In$_2$PAs (space group P$\bar{4}$m2) (-1% [001] uniaxial strain) was studied in SevenNet-l3i5+D3(BJ) (machine-learned potential) (remark: without LO-TO splitting), where its highest zone-center phonon equals 321 cm-1.
CoNiSi$_4$ (space group P4/mmm) (under 3 GPa) was studied in DFT (LDA) (remark: without LO-TO splitting), where its highest zone-center phonon equals 453 cm-1.